Calculated properties

With ωB97M-V//ωB97X-D3(BJ), we obtain for the gas-phase ion-pair formation e⁻ + RhOI2 → RhOI⁺ + I⁻ + e⁻ (remark: not checked against measurements; unsure, as CCSD(T) disagrees; a ground state's spin is unsure) a 0 K thermochemical threshold energy of 7.85 eV.

Calculations on the polar dissociation of an isolated GeHF<sub>2</sub> molecule to GeHF⁺ and F⁻ by electron impact with B2GP-PLYP-D3(BJ)//ωB97X-D3(BJ) (remark: not checked against measurements) yield a 0 K thermochemical threshold energy of 10.18 eV.

With ωB97M-V//ωB97X-D3(BJ), we obtain for the gas-phase ion-pair formation e⁻ + Ni(CO)3(py) → Ni(CO)2(py)⁻ + CO⁺ + e⁻ (py: pyridine) (remark: not checked against measurements) a 0 K thermochemical threshold energy of 14.62 eV.

Calculations on the polar dissociation of an isolated CF<sub>2</sub>ClBr molecule to CF<sub>2</sub>Cl⁺ and Br⁻ by electron impact with ωB97M-V//ωB97X-D3(BJ) (remark: not checked against measurements) yield a 0 K thermochemical threshold energy of 7.89 eV.

Calculations on the dissociation of an isolated BCl(OH)<sub>2</sub> molecule into B(OH)<sub>2</sub> and Cl⁻ upon capture of a free electron with PBE0-D3(BJ)//ωB97X-D3(BJ) (remark: not checked against measurements) yield a 0 K thermochemical threshold energy of 1.63 eV.

Calculations on the gas-phase dissociative electron attachment e⁻ + RhCp(CO)(N2) → RhCp(CO)⁻ + N2 with PBE0-D3(BJ)//ωB97X-D3(BJ) (remark: not checked against measurements) yield a 0 K thermochemical threshold energy of -0.35 eV.

Calculations on the gas-phase dissociative electron attachment e⁻ + EtOH → C2H5 + OH⁻ (parent molecule: ethanol) with B2GP-PLYP-D3(BJ)//ωB97X-D3(BJ) (remark: not checked against measurements) yield a 0 K thermochemical threshold energy of 2.13 eV.

Calculations on the gas-phase dissociative electron attachment e⁻ + MoMeCl3 → MoCl3⁻ + CH3 with CCSD(T)//ωB97X-D3(BJ) (remark: not checked against measurements) yield a 0 K thermochemical threshold energy of -0.24 eV.

With PBE0-D3(BJ)//ωB97X-D3(BJ), we obtain for the gas-phase dissociative electron attachment e⁻ + Ga(O2CH)3 → Ga(O2CH)2⁻ (rearranged) + O2CH (remark: not checked against measurements) a 0 K thermochemical threshold energy of 1.78 eV.

With PBE0-D3(BJ)//ωB97X-D3(BJ), we obtain for the dissociative (e,2e) reaction of gas-phase ZrFCl leading to neutral ZrF and the Cl⁺ ion (remark: not checked against measurements; a ground state's spin is unsure) a 0 K thermochemical threshold energy of 18.36 eV.

With CCSD(T)//ωB97X-D3(BJ), we obtain for the dissociative attachment process e + CH<sub>3</sub>Cl → H + CH<sub>2</sub>Cl⁻ in the gas phase (remark: not checked against measurements) a 0 K thermochemical threshold energy of 3.55 eV.

Calculations on the dissociative attachment process e + CoS<sub>2</sub> → S + CoS⁻ in the gas phase with ωB97M-V//ωB97X-D3(BJ) (remark: not checked against measurements; a ground state's spin is unsure) yield a 0 K thermochemical threshold energy of 0.93 eV.